Computed values

formula & space group & case & theory & remark & result \\
\hline
HfTiTa2Si8 & Pm, no. 6 & (001) in-plane biaxial strain of -2.4% & PET-OMAD-S (machine-learned potential) & - & strain energy per atom 16.76 meV atom⁻¹; average of the two in-plane principal stresses (tension taken as positive) -7.783 GPa \\
TaW3Mo2 & Cm, no. 8 & -3% strain applied along the [010] axis & EAM (force field) & - & strain energy per atom 15.31 meV atom⁻¹; applied uniaxial stress (σ > 0 for tension) -9.976 GPa \\
NbWTe4 & - & sheet, +2% uniaxial strain along a shortest lattice vector & PET-OMat-S (machine-learned potential) & - & strain energy per atom 2.340 meV atom⁻¹; 2D uniaxial stress σ (positive in tension) 0.982 N/m \\
Sn2Ge3 & R-3m, no. 166 & (0001)-plane biaxial strain: +1.6%, cell clamped out of plane & PET-OMat-S (machine-learned potential) & - & strain energy per atom 5.354 meV atom⁻¹; average of the two in-plane principal stresses (tension taken as positive) 1.768 GPa \\
Ti4AlN3 MAX phase & - & (0001) in-plane biaxial strain of +1% & PET-OMAD-S+D3(BJ) (machine-learned potential) & - & strain energy per atom 2.531 meV atom⁻¹; average of the two in-plane principal stresses (tension taken as positive) 3.721 GPa \\
Ge7Si & Cmm2, no. 35 & (001) in-plane biaxial strain of -1% & PBE & - & strain energy per atom 2.083 meV atom⁻¹; average of the two in-plane principal stresses (tension taken as positive) -1.440 GPa \\
BiSbSe2Te & C2/m, no. 12 & -3% strain applied along the [001] axis & PBE+D3(BJ) & - & strain energy per atom 4.640 meV atom⁻¹; applied uniaxial stress (σ > 0 for tension) -1.675 GPa \\
α-lithium aluminate & R-3m, no. 166 & +1.6% strain applied along the [1-100] axis & vdW-DF-C09 & - & strain energy per atom 2.362 meV atom⁻¹; applied uniaxial stress (σ > 0 for tension) 5.655 GPa \\
GeSi7 & P-4m2, no. 115 & (001) in-plane biaxial strain of -1% & PET-MAD-S 1.6 (machine-learned potential) & - & strain energy per atom 1.917 meV atom⁻¹; average of the two in-plane principal stresses (tension taken as positive) -1.518 GPa \\
zinc-blende SiGe & F-43m & +1.6% biaxial strain in the (110) plane, other dimensions held & PET-MAD-S 1.6 (machine-learned potential) & - & strain energy per atom 6.273 meV atom⁻¹; average of the two in-plane principal stresses (tension taken as positive) 2.858 GPa \\
WMo4C5 & Amm2, no. 38 & (001) in-plane biaxial strain of -1.6% & MACE-MPA-0 (machine-learned potential) & - & strain energy per atom 12.55 meV atom⁻¹; average of the two in-plane principal stresses (tension taken as positive) -12.37 GPa \\
HfAgGa2 & P4/mmm, no. 123 & (001)-plane biaxial strain: +3%, cell clamped out of plane & r2SCAN & doubtful & strain energy per atom 23.58 meV atom⁻¹ \\
rutile SnO2 & P42/mnm & -2% uniaxial strain along [001] & rigid-ion Morse (force field) & - & strain energy per atom 5.408 meV atom⁻¹; applied uniaxial stress (σ > 0 for tension) -7.298 GPa \\
Ca7La & P-6m2, no. 187 & (0001) in-plane biaxial strain of -2% & SevenNet-0 (machine-learned potential) & - & strain energy per atom 3.575 meV atom⁻¹; average of the two in-plane principal stresses (tension taken as positive) -0.704 GPa \\
LiFeC2O6 & R32, no. 155 & +1.5% strain applied along the [0001] axis & PET-OMat-S (machine-learned potential) & - & strain energy per atom 0.807 meV atom⁻¹; applied uniaxial stress (σ > 0 for tension) 1.662 GPa \\
CBTSe & Ama2, no. 40 & (100) in-plane biaxial strain of -2.4% & PET-OMAD-S (machine-learned potential) & - & strain energy per atom 5.658 meV atom⁻¹; average of the two in-plane principal stresses (tension taken as positive) -1.511 GPa \\